First-principles data

Compound	Space group	Case	Method	Remark	Result
MoTeS4	P2/m	+2% biaxial strain in the (100) plane	rVV10	doubtful: it relaxed to a cell whose proportions differ from the given one's by over 8%	mean density of states in a window of roughly ±0.2 eV centred on EF 0.542 states/eV per atom; spin polarisation of the electronic states near the Fermi level -10.01 %; largest on-site spin moment 0.448 μ_B; total energy per atom referenced to zero strain 7.399 meV atom⁻¹; average in-plane stress (tensile positive) 2.521 GPa
BaAuAgGe₂	I-4m2, No. 119	-	r2SCAN	-	mean density of states in a window of roughly ±0.2 eV centred on EF 0.349 states/eV per atom; unscreened plasma energy averaged over polarisation directions 5.246 eV; ħω_p,ab 4.686 eV; unscreened plasma frequency along c 6.218 eV; ρ × λ (directional average) 15.29 10⁻¹⁶ Ω m²; (ρλ)_ab 18.07 10⁻¹⁶ Ω m²
YZrZn₄	F-43m, No. 216	-	PBEsol	-	mean density of states in a window of roughly ±0.2 eV centred on EF 1.153 states/eV per atom; GH 45.10 GPa; aggregate Young's modulus Y (VRH) 116.9 GPa; elastic stiffness coefficient c11 152.3 GPa; elastic stiffness coefficient c12 66.94 GPa; elastic stiffness coefficient c44 46.78 GPa
Si₃C	R3m, No. 160	P = 5 GPa	r2SCAN	doubtful: the k-mesh, or the interpolation on it, may be too coarse	mean density of states in a window of roughly ±0.2 eV centred on EF 0.174 states/eV per atom; mean Fermi velocity ⟨vF⟩ 7.406 10⁵ m/s; unscreened plasma energy averaged over polarisation directions 4.344 eV; ħω_p,ab 4.602 eV; unscreened plasma frequency along c 3.775 eV; ρ × λ (directional average) 20.71 10⁻¹⁶ Ω m²
Zr₂O	P-3m1, No. 164	-	HSE06	-	mean density of states in a window of roughly ±0.2 eV centred on EF 0.237 states/eV per atom; mean Fermi velocity ⟨vF⟩ 6.892 10⁵ m/s
Pd₂CuSn₂	P-3m1, No. 164	fixed Pd₂AgSn₂ cell	r2SCAN+SOC	-	mean density of states in a window of roughly ±0.2 eV centred on EF 0.301 states/eV per atom
Fe2CoPtNi2	P4mm	-2.4% biaxial strain in the (110) plane, other dimensions held	HSE06	doubtful: it relaxed to a cell whose proportions differ from the given one's by over 8%	mean density of states in a window of roughly ±0.2 eV centred on EF 0.300 states/eV per atom; spin polarisation of the electronic states near the Fermi level -30.33 %; largest on-site spin moment 3.415 μ_B; average in-plane stress (tensile positive) -7.326 GPa
La₃TeS₂	P-3m1, No. 164	-	PBEsol	-	mean density of states in a window of roughly ±0.2 eV centred on EF 0.585 states/eV per atom; GH 36.55 GPa; aggregate Young's modulus Y (VRH) 94.83 GPa; elastic stiffness coefficient c11 125.3 GPa; elastic stiffness coefficient c12 43.35 GPa; elastic stiffness coefficient c13 65.01 GPa
Pt₅Ni	P4/mmm, No. 123	-	OFR2	-	mean density of states in a window of roughly ±0.2 eV centred on EF 1.518 states/eV per atom; spin polarisation of the electronic states near the Fermi level -3.36 %; largest on-site spin moment 0.808 μ_B
IrPtNiAl₃	P4mm, No. 99	-	rSCAN	-	mean density of states in a window of roughly ±0.2 eV centred on EF 0.291 states/eV per atom
WRuAl₂	Ama2, No. 40	fixed WRuIr₂ cell	mTASK	doubtful	mean density of states in a window of roughly ±0.2 eV centred on EF 0.495 states/eV per atom
Zr₂As	P-62m, No. 189	-	r2SCAN	-	mean density of states in a window of roughly ±0.2 eV centred on EF 0.809 states/eV per atom
MnFe₂Zn₄	R-3m, No. 166	-	LDA	-	mean density of states in a window of roughly ±0.2 eV centred on EF 0.917 states/eV per atom; spin polarisation of the electronic states near the Fermi level -37.57 %; largest on-site spin moment 2.360 μ_B
Ta5Nb3	P4/mmm	-	MS-PBEl	-	mean density of states in a window of roughly ±0.2 eV centred on EF 1.374 states/eV per atom
Ti₄TaAg₃Al₂	P4mm, No. 99	fixed Ti₄TaRu₃Al₂ cell	AM05	-	mean density of states in a window of roughly ±0.2 eV centred on EF 1.075 states/eV per atom; spin polarisation of the electronic states near the Fermi level 0.17 %; largest on-site spin moment 0.286 μ_B
LaGaSi	Pmmm, No. 47	-	PBEsol	-	mean density of states in a window of roughly ±0.2 eV centred on EF 0.286 states/eV per atom; unscreened plasma energy averaged over polarisation directions 2.841 eV; ρ × λ (directional average) 33.45 10⁻¹⁶ Ω m²